Computed values

r2SCAN+rVV10 run on ordered AlSb0.75As0.25 (P-43m), substitutional Ge impurity at the Al site (Ge_Al), chemically ordered alloy finished: Bader charge of the Ge atom in charge state +1 = 0.17 e
r2SCAN+rVV10 run on ordered AlSb0.5As0.5 (P-4m2), substitutional Ge impurity at the Sb site (Ge_Sb), chemically ordered alloy finished: Bader charge of the Ge atom in charge state 0 = -2.04 e, Bader charge of the Ge atom in charge state -1 = -2.33 e